DFT results

CaLa3Al6Th2O18 (C2)
functional: r2SCAN
magnetic moment per atom: 0.0 μB per atom

1T-niobium(IV) telluride
functional: r2SCAN+D4
remark: the magnetic order is undecided
magnetic moment per atom: 0.0 μB per atom

Ni5GeBi (I4/mmm)
functional: LDA
magnetic moment per atom: 0.0 μB per atom

(C2F4)5(C2IF3) (P1)
functional: rev-vdW-DF2
magnetic moment per atom: 0.0 μB per atom

BaTh5P6 (P-3m1)
functional: r2SCAN
magnetic moment per atom: 0.0 μB per atom

CaSn(SO4)3 (R3)
functional: r2SCANh
magnetic moment per atom: 0.0 μB per atom

TlV3O8 (P21/m)
functional: r2SCAN
magnetic moment per atom: 0.0 μB per atom

PdZr8SbAs3Te8 (R-3m)
functional: r2SCAN
magnetic moment per atom: 0.0 μB per atom

Ti8Ta4PtAu11C8 (R-3m)
functional: r2SCAN
magnetic moment per atom: 0.0 μB per atom

Al2TeO6 (P42/mnm)
functional: r2SCAN
magnetic moment per atom: 0.0 μB per atom

AlW(PO4)3 (R-3)
functional: r2SCAN
magnetic moment per atom: 0.0 μB per atom

CaLaGa3OS6 (P21)
functional: HSE06
magnetic moment per atom: 0.0 μB per atom

Bi2Se3 (P63mc)
functional: vdW-DF3-opt2
magnetic moment per atom: 0.0 μB per atom

Zr3O5Cl2 (C2/m)
functional: r2SCAN
magnetic moment per atom: 0.0 μB per atom

Ba16Y7CuMo8O48 (I4mm)
functional: r2SCAN+U
remark: the magnetic order is undecided
magnetic moment per atom: 0.0 μB per atom

CuZr2(AsO4)3 (R-3c)
functional: r2SCAN
magnetic moment per atom: 0.0 μB per atom